With Boltzmann equation in r²SCAN+U, with F's mass set to 59, we obtain for CuBe4O4F in P-3m1 (temperature: 300, grain: 20, mass of: F, mass: 59.0) an average lattice thermal conductivity for a grain size of 20 nm at 300 K (BTE, r2SCAN+U, atomic mass of one element changed) of 25.34 W/(m·K).